Computed values

Q: What does PET-MAD-S 1.6 (machine-learned potential) give for SnGeSeTe (space group R3m) (remark: doubtful: it relaxed to a cell whose proportions differ from the given one's by over 8%)?
A: The shear modulus (Hill average) is 18.22 GPa, the Young's modulus (Hill average) is 44.63 GPa, the Poisson's ratio (Hill average) is 0.225, the longitudinal speed of sound in a polycrystal is 2.975 km/s, the transverse speed of sound in a polycrystal is 1.772 km/s and the elastic Debye temperature is 191.2 K.

Task: estimate the DFT (PBEsol) result for Mo6CuPt (space group Pm-3).
Answer: shear modulus (Hill average) 111.0 GPa, Young's modulus (Hill average) 293.5 GPa, energy of mixing from Mo3Pt and Mo3Cu in the Pm-3n structure -9.569 meV/atom, Poisson's ratio (Hill average) 0.323, longitudinal speed of sound in a polycrystal 6.008 km/s and transverse speed of sound in a polycrystal 3.075 km/s

Task: estimate the Stillinger-Weber (force field) result for ZnCdHg6Te8 (space group Pm).
Answer: shear modulus (Hill average) 15.78 GPa, Young's modulus (Hill average) 42.26 GPa, highest zone-centre vibration of the computed cell 248.6 cm⁻¹, energy of mixing from CdHg3Te4 and ZnHg3Te4 in the Pmn21 structure 1.337 meV/atom, Poisson's ratio (Hill average) 0.339 and longitudinal speed of sound in a polycrystal 2.927 km/s

Q: What does EAM (force field) give for CoCu (space group R3m)?
A: The shear modulus (Hill average) is 59.20 GPa, the Young's modulus (Hill average) is 155.7 GPa, the elastic constant C11 is 249.1 GPa, the elastic constant C12 is 102.7 GPa, the elastic constant C13 is 75.45 GPa and the elastic constant C33 is 256.1 GPa.

Task: estimate the DFT (PBEsol) result for ScInAlN3 (space group C2/c).
Answer: shear modulus (Hill average) 131.6 GPa, Young's modulus (Hill average) 326.2 GPa, Poisson's ratio (Hill average) 0.239, longitudinal speed of sound in a polycrystal 8.078 km/s and transverse speed of sound in a polycrystal 4.728 km/s

Task: estimate the MACE-MPA-0 (machine-learned potential) result for Pb4ZnSn3Se4Te4 (space group C2/m).
Answer: shear modulus (Hill average) 17.64 GPa, Young's modulus (Hill average) 45.33 GPa, highest zone-centre vibration of the computed cell 168.5 cm⁻¹, Poisson's ratio (Hill average) 0.285, longitudinal speed of sound in a polycrystal 2.906 km/s and transverse speed of sound in a polycrystal 1.593 km/s

Task: estimate the MACE-MPA-0+D3(BJ) (machine-learned potential) result for Ag2CdSiS3Se (space group Cm).
Answer: shear modulus (Hill average) 12.70 GPa, Young's modulus (Hill average) 35.28 GPa, Poisson's ratio (Hill average) 0.389, longitudinal speed of sound in a polycrystal 3.805 km/s, transverse speed of sound in a polycrystal 1.619 km/s and elastic Debye temperature 192.2 K

Q: What does SevenNet-0+D3(BJ) (machine-learned potential) give for BaCaAl4O8 (space group Pm)?
A: The shear modulus (Hill average) is 55.83 GPa, the Young's modulus (Hill average) is 146.9 GPa, the highest zone-centre vibration of the computed cell is 698.8 cm⁻¹, the Poisson's ratio (Hill average) is 0.316, the longitudinal speed of sound in a polycrystal is 6.940 km/s and the transverse speed of sound in a polycrystal is 3.599 km/s.

Q: What does PET-OMat-S (machine-learned potential) give for CoAuSn2 (space group P-3m1)?
A: The shear modulus (Hill average) is 37.25 GPa, the Young's modulus (Hill average) is 98.74 GPa, the elastic constant C11 is 132.2 GPa, the elastic constant C12 is 76.48 GPa, the elastic constant C13 is 65.11 GPa and the elastic constant C33 is 172.3 GPa.

Q: What does SevenNet-l3i5 (machine-learned potential) give for K2MgGeS4 (space group I-42m)?
A: The shear modulus (Hill average) is 9.69 GPa, the Young's modulus (Hill average) is 25.43 GPa, the elastic constant C11 is 37.09 GPa, the elastic constant C12 is 12.83 GPa, the elastic constant C13 is 8.21 GPa and the elastic constant C33 is 78.46 GPa.

Task: estimate the MACE-MPA-0 (machine-learned potential) result for La3Li3Bi2Sb2 (space group I-4).
Answer: shear modulus (Hill average) 27.38 GPa, Young's modulus (Hill average) 66.96 GPa, highest zone-centre vibration of the computed cell 387.3 cm⁻¹, energy of mixing from La3Li3Bi4 and La3Li3Sb4 in the I-43d structure 1.492 meV/atom, Poisson's ratio (Hill average) 0.223 and longitudinal speed of sound in a polycrystal 3.331 km/s

Q: What does SevenNet-l3i5 (machine-learned potential) give for CsKScInO4 (space group P-1)?
A: The shear modulus (Hill average) is 42.38 GPa, the Young's modulus (Hill average) is 108.8 GPa, the highest zone-centre vibration of the computed cell is 498.5 cm⁻¹, the energy of mixing from K2ScInO4 and Cs2ScInO4 in the P2/m structure is 18.00 meV/atom, the Poisson's ratio (Hill average) is 0.284 and the longitudinal speed of sound in a polycrystal is 5.218 km/s.

Q: What does MACE-MPA-0 (machine-learned potential) give for YScSb (space group P4/nmm)?
A: The shear modulus (Hill average) is 42.42 GPa, the Young's modulus (Hill average) is 106.1 GPa, the elastic constant C11 is 108.5 GPa, the elastic constant C12 is 60.88 GPa, the elastic constant C13 is 39.02 GPa and the elastic constant C33 is 142.1 GPa.

Task: estimate the MACE-MPA-0 (machine-learned potential) result for CoNi3B4 (space group Cm).
Answer: shear modulus (Hill average) 111.2 GPa, Young's modulus (Hill average) 291.8 GPa, highest zone-centre vibration of the computed cell 691.0 cm⁻¹, energy of mixing from CoB and NiB in the Cmcm structure 0.394 meV/atom, Poisson's ratio (Hill average) 0.312 and longitudinal speed of sound in a polycrystal 7.457 km/s

Task: estimate the DFT (PBEsol) result for NaLiV2Se3S (space group C2/m).
Answer: shear modulus (Hill average) 48.72 GPa, Young's modulus (Hill average) 119.2 GPa, highest zone-centre vibration of the computed cell 416.9 cm⁻¹, energy of mixing from NaLiV2S4 and NaLiV2Se4 in the P-3m1 structure 7.589 meV/atom, Poisson's ratio (Hill average) 0.224 and longitudinal speed of sound in a polycrystal 5.255 km/s

Task: estimate the EAM (force field) result for NiCu2AgAl (space group Pm).
Answer: shear modulus (Hill average) 30.69 GPa, Young's modulus (Hill average) 84.47 GPa, highest zone-centre vibration of the computed cell 336.3 cm⁻¹, energy of mixing from NiCu3Al and NiAg3Al in the R3m structure 28.64 meV/atom, Poisson's ratio (Hill average) 0.376 and longitudinal speed of sound in a polycrystal 4.506 km/s

Task: estimate the MACE-MPA-0 (machine-learned potential) result for Mn3Cr4Fe3CoSi5 (space group R3m).
Answer: shear modulus (Hill average) 93.73 GPa, Young's modulus (Hill average) 238.2 GPa, elastic constant C11 314.4 GPa, elastic constant C12 109.8 GPa, elastic constant C13 96.89 GPa and elastic constant C33 324.1 GPa

Q: What does rVV10 give for Hf3SnTe4 (space group I4mm)?
A: The shear modulus (Hill average) is 23.11 GPa, the Young's modulus (Hill average) is 58.01 GPa, the highest zone-centre vibration of the computed cell is 156.2 cm⁻¹ and the Poisson's ratio (Hill average) is 0.255.

Task: estimate the PET-OMAD-S (machine-learned potential) result for Y3PSbAs (space group C2/m).
Answer: shear modulus (Hill average) 45.12 GPa, Young's modulus (Hill average) 112.7 GPa, highest zone-centre vibration of the computed cell 277.2 cm⁻¹, energy of mixing from Y3PSb2 and Y3PAs2 in the P-3m1 structure 21.56 meV/atom, Poisson's ratio (Hill average) 0.249 and longitudinal speed of sound in a polycrystal 4.932 km/s

Task: estimate the MACE-MPA-0 (machine-learned potential) result for Ba2CaMg3 (space group P4/mmm).
Answer: shear modulus (Hill average) 12.40 GPa, Young's modulus (Hill average) 30.16 GPa, elastic constant C11 27.99 GPa, elastic constant C12 14.79 GPa, elastic constant C13 12.28 GPa and elastic constant C33 25.17 GPa

Q: What does MACE-MPA-0 (machine-learned potential) give for Pd5Te (space group Cmmm)?
A: The shear modulus (Hill average) is 27.34 GPa, the Young's modulus (Hill average) is 76.96 GPa, the Poisson's ratio (Hill average) is 0.408, the longitudinal speed of sound in a polycrystal is 3.965 km/s, the transverse speed of sound in a polycrystal is 1.565 km/s and the elastic Debye temperature is 208.0 K.

Q: What does r2SCAN meta-GGA give for Hf2FePdSb2 (space group I-42d)?
A: The shear modulus (Hill average) is 71.72 GPa, the Young's modulus (Hill average) is 184.6 GPa, the elastic constant C11 is 236.2 GPa, the elastic constant C12 is 100.5 GPa, the elastic constant C13 is 94.41 GPa and the elastic constant C33 is 248.5 GPa.

Task: estimate the DFT (PBEsol) result for Cs2I3Br (space group Cm).
Answer: shear modulus (Hill average) 2.54 GPa, Young's modulus (Hill average) 6.90 GPa, highest zone-centre vibration of the computed cell 160.3 cm⁻¹, Poisson's ratio (Hill average) 0.361, longitudinal speed of sound in a polycrystal 1.739 km/s and transverse speed of sound in a polycrystal 0.811 km/s

Q: What does SevenNet-0 (machine-learned potential) give for Zr3GeO (space group Cmcm)?
A: The shear modulus (Hill average) is 51.89 GPa, the Young's modulus (Hill average) is 140.2 GPa, the Poisson's ratio (Hill average) is 0.351, the longitudinal speed of sound in a polycrystal is 5.630 km/s, the transverse speed of sound in a polycrystal is 2.696 km/s and the elastic Debye temperature is 352.1 K.